DFT results

Compound & Space group & Case & Method & Remark & Result \\
\hline
fluorinated m-HfO$_2$($\bar{1}$11), F areal density 18.3 × 10¹⁴ cm⁻² & - & ligand transfer F* + Zn(C2H5)2 → C2H5* + ZnF(C2H5), which hands C2H5 to a top Hf atom (originally bonded to 5 F and 3 O), 1.31 nm² cell & r2SCAN+rVV10 & this method missed its lab check on barriers; a higher saddle may lie on the way; the starting site has a lower form; the surface is metastable, as it has a lower form & activation barrier (from the adsorbed state) 0.17 eV; transition-state energy (relative to the separated reactants) -0.40 eV; reverse barrier (from the adsorbed products) 0.15 eV; overall barrier (largest rise from any state to a later one, desorption included) 1.65 eV \\
amorphous In-Ga-Zn oxide (In:Ga:Zn = 3:1:2) & - & In atom (neighbours O at 2.08, 2.16, 2.16 and 2.29 Å; H at 1.79 Å; nearest metal In at 2.99 Å; 1.79 Å from the defect) at interstitial H (charge -1; as H on metal; nearest metals In at 1.8 Å, In at 2.1 Å, Zn at 2.6 Å, Ga at 3.1 Å and In at 3.2 Å) & DFT-r2SCAN & such values missed their lab check, which had only other elements; a learned potential made the glass; usually not the lowest form at this charge & quadrupole coupling C_Q of ¹¹⁵In -203 MHz; field-gradient asymmetry η 0.56 \\
aqueous cleavage of the Sb-O bond of Sb(OH)2-OSb(OH)2 (a cluster model of the native oxide of a III-V compound of Sb) by HF & - & 3 further explicit waters, etchant at 1 mol/L, a second alternative to the lowest path found, associative path & LC-ωPBE-D3(BJ)/SMD//B3LYP-D4 & this method missed its lab check; rough, as a constrained structure stands in for a saddle & Gibbs energy barrier at 25 °C (largest rise from the reactants or any minimum reached first) 48.5 kJ/mol \\
bare C54-TiSi2(001) & - & P atom (bonded to 3 H, and to Ti of the surface) of intact adsorbed PH3, coverage 0.64 per nm² & PBEsol ΔSCF on r2SCAN+rVV10 geometries & not checked against measurements; the thin slab distorts; the surface is metastable, as it has a lower form; at best metastable, as a reacted form is lower & core-level P 2p3/2 binding-energy shift (relative to P bonded to 3 H in gaseous PH3, after adding the adsorbate-free surface's work function) -2.17 eV \\
one W atom on unsupported 1H-MoS$_2$ monolayer with three S columns removed around a single ring & - & - & RPBE on r2SCAN+rVV10 geometries & not checked against measurements; may not be converged; leaving the opening costs more & barrier to pass through the sheet from where it lands 2.46 eV \\
RuO$_4$ adsorbed on bare θ-TaN(0001), ending in Ta & - & coverage 1.12 per nm², reacted: split into Ru (on Ta) and 4 × O (on Ta), 4 Ru-O bonds opened & r2SCAN+rVV10 & this method missed its lab check; the surface is metastable, as it has a lower form; other products may be lower & reactive adsorption energy from the gas (negative if exothermic) -20.39 eV \\
amorphous silicon oxycarbide with 9% C and no H (modelled as Si42C10O64) & - & one HF molecule, at one cell's lowest site, centred 2.59 Å from the nearest atom of the undisturbed glass, closest contact H to O 1.68 Å & r2SCAN+rVV10 & not checked against measurements; the glass is a bond-switching model; for the intact gas, which may also react with the glass & solution energy (from the free gas, negative if bound) -0.56 eV; zero-point correction to the solution energy 0.07 eV \\
gas-phase reaction NiBr2 + H2 → NiHBr + HBr & - & - & r2SCAN-D4//PBE0-D3(BJ) & not checked against measurements; the program warned about an electronic state & reaction enthalpy at 298 K 162.4 kJ/mol \\
substitutional Ta at a site 3.6 Å below the Cu(100) surface & - & - & RPBE on rescaled rev-vdW-DF2 geometries & the same calculation in rev-vdW-DF2 missed its lab check on pure metals & substitution energy (Ta taken from solid Ta, Cu returned to solid Cu) 1.17 eV; segregation energy (from the like site 5.4 Å deep, negative if this site is favored) 0.10 eV \\
reaction [WOF$_4$(OH)]⁻(aq) ⇌ [WO$_2$F$_4$]²⁻(aq) + H⁺(aq) & - & - & r2SCAN-D4/SMD//B3LYP-D4 with 12 explicit outer waters & the same calculation in ωB97M-V/SMD missed its lab check; the method's mean absolute error on like measurements is 2.6 log units & pKa at 25 °C -2.7 \\
TiCl$_4$ adsorbed on Ru(0001)-(2×2)-O with 0.25 ML O in hcp hollows & - & coverage 0.99 per nm², intact & rev-vdW-DF2 & partly dissociated, with a bond stretched by over 18%; at best metastable, as a reacted form is lower in r2SCAN+rVV10; a bond of the surface opens & shortest bond from adsorbate Ti to surface O 1.72 Å \\
gaseous FeI3 & - & name: iron triiodide & PBE0-D3(BJ)//ωB97X-D3(BJ) & not checked against measurements; probably a little low, as the bonds to iodine come out too short & vertical electron affinity 3.82 eV; anion vertical detachment energy 4.15 eV \\
second transition state in the aqueous cleavage of the B-O bond of [B(OH)3-OSiH3]⁻ (a cluster model of borosilicate glass) by OH⁻ & - & 3 further explicit waters, etchant at 1 mol/L, dissociative path; at this point: B-O forms & B3LYP-D4/C-PCM & continuum solvation is poor at so high a charge & B-O distance (bond to the leaving group) 3.501 Å; magnitude of the imaginary frequency 222 cm-1; B-O distance (forming bond) 2.233 Å; angle between the forming bond and the bond to the leaving group 85 degrees \\
solution-phase Ge–H scission by HF (germanium model cluster Ge(GeH$_3$)$_2$F–H, water as solvent) & - & 3 further explicit waters, etchant at 1 mol/L, associative path & ωB97M-V/SMD//B3LYP-D4 & this method missed its lab check & Gibbs energy of the reactant complex relative to the separated reactants (25 °C) 26.3 kJ/mol; Gibbs energy of the intermediate relative to the separated reactants (adduct, 25 °C) 44.9 kJ/mol; Gibbs energy of the second transition state relative to the separated reactants (Ge-H breaks and H transfer, 25 °C) 122.3 kJ/mol; Gibbs energy of the product complex relative to the separated reactants (25 °C) -3.3 kJ/mol \\
amorphous In-Zn oxide (In:Zn = 1:1) & - & Zn atom (neighbours O at 1.91, 1.93 and 2.04 Å; H at 1.70 Å; nearest metal Zn at 2.97 Å; 1.7 Å from the defect) at an O vacancy holding two H (charge +2; as one H on metal and a hydroxyl; the missing O was bonded to 3 In and 1 Zn; nearest metals Zn at 1.9 Å, In at 2.2 Å, In at 2.2 Å, In at 2.7 Å and Zn at 3.3 Å) & DFT-r2SCAN & such values missed their lab check; a learned potential made the glass; the structure isn't a minimum in HSE06 & quadrupole coupling C_Q of ⁶⁷Zn 18.6 MHz; field-gradient asymmetry η 0.28 \\
carbon-bridged OSG (SiCOH) with bridging CH$_2$:O = 1:3 (model Si$_{32}$C$_{16}$O$_{48}$H$_{32}$) & - & reaction Si-C + NH3 → Si-NH2 + H-C of one molecule with one Si-C bond, at one 1.87 Å bond picked as typical, with the attacked Si bonded to 2 O and 2 C, and the leaving C to 2 H and 2 Si at angles of 108°, 108° and 120° to the bond & r2SCAN on r2SCAN+rVV10 geometries & the same calculation in r2SCAN+rVV10 missed its lab check on reaction energies; the glass is a bond-switching model & reaction energy (from the free gas and the empty glass, negative if favourable) 0.59 eV \\
elementary step SiBr$_4$* + * → SiBr$_3$* + Br* on tetragonal MoSi$_2$(112) with Si termination & - & - & optB88-vdW//rev-vdW-DF2 & not checked against measurements & reaction energy (each species adsorbed separately) -1.63 eV \\
α-cristobalite SiO2(101) with 4.9 single silanols per nm² & - & band of the Si-O stretch of OH bonded to Hf and Si (mixed with the motion of the slab's own bonds; one mode per cell) at the reacting site before the step O-HfCl3* + NH3 → O-HfCl2(NH2)* + HCl (earlier: HfCl4 binds at O-H and loses Cl as HCl), 1.6 nm² cell & r2SCAN+rVV10 & - & mean length of the stretching bonds 1.675 Å; Cartesian force constant between the bond's two atoms (along the bond) 18.7 eV/Å² \\
NO on a β-Si$_3$N$_4$(0001) substrate with NH$_2$ and NH areal densities of 6.0 and 6.0 nm⁻², respectively & - & coverage 0.67 per nm², intact & HSE06-D3//r2SCAN+rVV10 & not checked against measurements & adsorption energy (negative if bound) -0.12 eV \\
β-Ga$_2$O$_3$ & - & W replacing Ga, on the Ga site with 6 O neighbours at a mean 2.00 Å, net spin 2 μB at charge +1 and 3 μB at charge 0 & DD-r2SCAN + one-dimensional multiphonon theory with HSE06 coupling & the carrier changes its orbital on the way; other routes probably dominate; such values missed their lab check badly, and real capture can be far faster & direct multiphonon capture cross-section at 300 K (electron capture at charge +1) 1.1e-13 cm² \\
reaction HOCl + Si(OH)(SiH$_3$)$_3$ → HCl + Si(OH)(SiH$_3$)$_2$(OSiH$_3$) in aqueous solution & - & undissociated molecules at 1 mol/L in pure water, no explicit solvent & r2SCAN-D4/SMD//B3LYP-D4 & checked against only a few measurements & Gibbs energy of reaction at 25 °C -421.9 kJ/mol \\
RuSi deposition on (110)-oriented, Ru/Si-terminated CsCl-type RuSi by thermal ALD with RuF5 dosed before SiH2Cl2 & - & doses: 10 Pa for 2 s then 100 Pa for 10 s, with 5 s purges & a mean-field microkinetic model on r2SCAN+rVV10//rev-vdW-DF2 (worse than guessing on published processes) & this model missed its lab check; some by-products' volatility is assumed; saturation is unsure, as dense layers rebuild the surface; near this end, the outcome rests on a by-product's vapour pressure, which is very unsure & highest temperature of the ALD window (scanned from 50 to 400 °C) 175 °C \\
zinc-blende GeSi & F-43m & Mg on Ge's site & DD-RSH-CAM & - & highest stable charge 0.00 e; lowest stable charge -2 e \\
unimolecular gas-phase decomposition of SnCl$_2$(CO) to SnCl$_2$ + CO & - & - & CCSD(T)//ωB97X-D3(BJ) & not checked against measurements & bond dissociation energy at 0 K 0.16 eV \\
rock-salt TiC & Fm-3m & Ta on Ti's site & RPBE & not checked against measurements & relaxation volume 2.2 Å³; slope of the formation energy with tensile biaxial strain in the (001) plane -50 meV/%; slope of the formation energy with tensile strain under uniaxial stress along [100] -20 meV/% \\
pair of neutral Kr and Rb atoms in vacuum & - & lowest electronic state found & scalar-relativistic r2SCAN & - & highest occupied orbital energy (0.7 Å apart) -3.29 eV; highest occupied orbital energy (0.8 Å apart) -2.71 eV; highest occupied orbital energy (0.9 Å apart) -2.18 eV; highest occupied orbital energy (1 Å apart) -2.99 eV; highest occupied orbital energy (1.1 Å apart) -3.07 eV; highest occupied orbital energy (1.2 Å apart) -2.42 eV \\
perovskite compound BaTiO$_3$ & - & (110) film at 0% biaxial strain, space group R3m & DD-PBE0 on r2SCAN+rVV10 geometries & not checked against measurements & computed band gap 3.89 eV \\
2H-MoSe$_2$ & - & Ru replacing Mo & DD-RSH-CAM & - & highest stable charge 1 e; lowest stable charge -1 e \\
h-BN & - & Bi replacing B, with the pure elements as reservoirs & DFT-HSE06 & not checked against measurements & formation energy with Fermi level in mid gap 7.96 eV; most stable charge with Fermi level in mid gap 0.00 e; formation energy with Fermi level at valence band top (charge +1) 7.61 eV; formation energy with Fermi level at valence band top (charge 0) 7.96 eV; formation energy with Fermi level at valence band top (charge -2) 17.61 eV \\
a-InZnO (In:Zn = 2:1) & - & O atom (bonded to 3 In at 2.07 to 2.15 Å), defect-free, quenched sample 1 & LAK on r2SCAN geometries & such values missed their lab check; a learned potential made the glass & quadrupole coupling C_Q of ¹⁷O 2.50 MHz \\
zinc-blende AlAs & F-43m & As on Al's site, in its lowest form at each charge & DD-r2SCAN & not checked against measurements & isotropic principal value of the elastic dipole (positive if it expands the crystal) (charge +1, Fermi level at the valence band top) 2.6 eV \\
adsorbed Mo monomer on a pseudomorphic Ag double layer on W(110) & - & - & DFT-PBEsol & not checked against measurements; the added element's arrangement is assumed & hopping diffusion barrier in the easiest direction 0.314 eV; barrier for exchange with a surface atom 0.857 eV \\